Simulation summary

With r2SCAN+U, we obtain for Zn<sub>3</sub>Fe<sub>2</sub>(SeO<sub>3</sub>)<sub>6</sub> in P2<sub>1</sub>/c, #14 an elastic modulus c<sub>44</sub> of 32.5 GPa, an elastic modulus c<sub>55</sub> of 25.4 GPa, an elastic modulus c<sub>66</sub> of 29.1 GPa, an elastic modulus c<sub>15</sub> of -4.7 GPa, an elastic modulus c<sub>25</sub> of 8.3 GPa and an elastic modulus c<sub>35</sub> of -6.7 GPa.

With r²SCAN, we obtain for CaPb<sub>2</sub>UO<sub>6</sub> in P2<sub>1</sub>/c, #14 an elastic modulus c<sub>11</sub> of 124 GPa, an elastic modulus c<sub>12</sub> of 40.3 GPa, an elastic modulus c<sub>13</sub> of 34.7 GPa, an elastic modulus c<sub>22</sub> of 93.6 GPa, an elastic modulus c<sub>23</sub> of 30.5 GPa and an elastic modulus c<sub>33</sub> of 77.4 GPa.

With r²SCAN, we obtain for Co<sub>3</sub>Se<sub>8</sub> in R-3, #148 an elastic modulus c<sub>11</sub> of 142 GPa, an elastic modulus c<sub>12</sub> of 52.7 GPa, an elastic modulus c<sub>13</sub> of 45.9 GPa, an elastic modulus c<sub>33</sub> of 160 GPa, an elastic modulus c<sub>44</sub> of 66.1 GPa and an elastic modulus c<sub>14</sub> of 3.8 GPa.

With r²SCAN, we obtain for Au<sub>4</sub>Ga<sub>2</sub>Sn in Cmmm, #65 (remark: elastically unstable) an elastic modulus c<sub>44</sub> of 17.9 GPa, an elastic modulus c<sub>55</sub> of -0.8 GPa and an elastic modulus c<sub>66</sub> of 20.6 GPa.

Calculations on Sc<sub>5</sub>Ir<sub>4</sub>Si<sub>10</sub> in P4/mbm, #127 with r²SCAN yield an elastic modulus c<sub>11</sub> of 292 GPa, an elastic modulus c<sub>12</sub> of 97.0 GPa, an elastic modulus c<sub>13</sub> of 92.1 GPa, an elastic modulus c<sub>33</sub> of 236 GPa, an elastic modulus c<sub>44</sub> of 41.3 GPa and an elastic modulus c<sub>66</sub> of 84.9 GPa.

With r²SCAN, we obtain for K<sub>2</sub>SrNb<sub>6</sub>Cl<sub>18</sub> in R-3, #148 an elastic modulus c<sub>15</sub> of -5.0 GPa.

Calculations on TiBe in Pm-3m, #221 with r²SCAN yield an elastic modulus c<sub>11</sub> of 192 GPa, an elastic modulus c<sub>12</sub> of 99.6 GPa and an elastic modulus c<sub>44</sub> of 123 GPa.

Calculations on KC<sub>4</sub>O<sub>3</sub>SF<sub>9</sub> in P-1, #2 with r2SCAN+rVV10 yield an elastic modulus c<sub>44</sub> of 6.0 GPa, an elastic modulus c<sub>55</sub> of 5.0 GPa, an elastic modulus c<sub>66</sub> of 11.4 GPa, an elastic modulus c<sub>14</sub> of 1.5 GPa, an elastic modulus c<sub>15</sub> of 0.6 GPa and an elastic modulus c<sub>16</sub> of 0.1 GPa.